First-principles data

With ωB97M-V//ωB97X-D3(BJ), we obtain for the gas-phase dissociative electron attachment e⁻ + Ta(NtBu)(NEtMe) → Ta(NEtMe)⁻ + NtBu (remark: not checked against measurements) a thermochemical threshold energy at 0 K of 5.63 eV. With RPBE, we obtain for the Au adatom on (10-1)-oriented P21/m AuAl with a mixed Al/Au top layer (ideal cleavage, energetically preferred termination, indexed in the cell with β = 92°) (remark: the same calculation in r2SCAN missed its lab check on pure metals' adatoms; a lower path may exist; may depend on the cell's size; this ideal face wouldn't be stable in equilibrium) a migration barrier (across [010]) of 0.63 eV. Calculations on the Cl_O substitution in the TiN(001)/amorphous HfO2/TiN(001) sandwich containing 5.2 extra O per nm² (d = 2.3 Å from the electrode's outermost plane, interface 1, 1 Hf + 1 Ti coordination, 8.6×10¹³ cm^-2) with DFT (r2SCAN) (remark: one site in one model; only its sign was checked against measurements) yield a shift of the electron barrier (positive if the effective work function rises) of -0.04 eV. Calculations on the reaction [C4H9S]* + Hf(NMe2)4 → NMe2* + [C4H9S]Hf(NMe2)3 (Hf(NMe2)4 = tetrakis(dimethylamido)hafnium) at a full inhibitor layer of butanethiol (bound by BuSH → C4H9S* + ½ H2; 5.4 per nm²), less one molecule per cell, on clean platinum (111) surface (lateral cell area 1.67 nm², under 10 Pa of gas) with transition-state theory on r²SCAN+rVV10 (remark: not checked against measurements; a surface atom is drawn up, over an unknown barrier; from a constrained structure, not a true saddle; with estimated vibrations) yield a log10 of the prefactor of the reaction from the adsorbed state in s⁻¹ (250 °C) of 9.2 and a log10 of the rate constant of the reaction from the adsorbed state in s⁻¹ (250 °C) of -19.0.